First-principles data

At the r2SCAN0 level, Ba7Ca16CuBr48 (space group Cm) shows a volume of 37 Å³/atom. At the G0W0 from r2SCAN level, TlBaHfTaO6 (space group F-43m) shows a calculated excess of the least direct gap over the band gap by G0W0, before the exciton of 0.26 eV. According to r2SCAN, ordered Zr0.5Ti0.5N (space group P4/mmm) has a shear modulus of 172 GPa and a Young's modulus of 427 GPa. According to r2SCAN+rVV10, SrHgSn2P2 (space group P-3m1) has a bulk modulus of 38 GPa. At the r2SCAN level, Mg3BeGa5 (space group P-62m) shows a volume of 17 Å³/atom. According to r2SCAN+U, Mg2FeTa2O8 (space group C2/c) (remark: the magnetic order is undecided) has a largest atomic moment of 3.44 μB, a magnetisation of 0.32 T and a lead of parallel spins over the best other order of -1 meV per magnetic atom. At the r2SCAN level, Ti6AlGeN2 (space group Fm-3m) shows a volume of 14 Å³/atom. At the r2SCAN+U level, TlCa5Co2(SeO3)8 (space group C2) (remark: the magnetic order is undecided) shows a magnetic moment of 0.1 μB/atom.